Calculated properties

compound; symmetry; system; method; remark; result
trigonal Cd2Hg2SeTe3; P3m1; -; PBEsol; -; frequency of the lowest Γ-point optical mode (negative values denote imaginary frequencies) 18.95 cm-1
tetragonal MgNi2Al; P4/mmm; under uniaxial strain of +2.25% in the [110] direction, other dimensions fixed; MACE-MPA-0 (machine-learned potential); without LO-TO splitting; ω_max(Γ) 292 cm-1
tetragonal EuMg6In2; P4/mmm; -; PBEsol; -; bulk modulus K 39 GPa
monoclinic Hg2At3Br; Cm; -; rVV10; -; bulk modulus K 14 GPa
orthorhombic WPt2Co; Cmmm; -; HSE06; -; "density of electronic states g(E) within roughly 0.4 eV on either side of the Fermi level 0.314 states/eV per atom; near-EF spin polarization -4.20 %; largest atomic spin magnetic moment 2.435 μ_B"
tetragonal Nb2V2GeSi; P4mm; -; LDA; -; heat of formation -0.58 eV/atom
monoclinic MgZnCd2Te4; Cm; +1.5% biaxial strain parallel to (010); PBEsol; doubtful; "orientationally averaged electronic relative permittivity εr,∞ 8.048; n∞ (orientational average) 2.837"
monoclinic Zn2HgPI3; Pm; in the unit cell of Zn2HgAsI3; r2SCAN+SOC; -; calculated minimum vertical band gap 1.928 eV
Cs3BS2O; Pm; -; r2SCAN; -; heat of formation -1.51 eV/atom
rhombohedral TaNbCo3Cu; R3m; -; r2SCAN; -; average volume per atom 12.6 Å3/atom
rhombohedral In3Al2AsSb4; R3m; -; r2SCAN+SOC; -; heat of formation -0.28 eV/atom
monoclinic SrZn2PbTeSe3; Pm; -; LDA; -; average volume per atom 27.1 Å3/atom
tetragonal TiTa2Mo5; I4/mmm; -; EAM (force field); -; average volume per atom 16.3 Å3/atom
rhombohedral Mg2AlBiO6; R3; -; WC; -; calculated bandgap energy 1.68 eV
tetragonal W2NbIr; P4_2/mmc; -; r2SCAN+SOC; -; heat of formation -0.17 eV/atom
rhombohedral MgZn4S3Se2; R3m; -; r2SCAN+D3(BJ)-ATM; doubtful: it includes the strain energy of another functional's geometry; heat of formation -1.07 eV/atom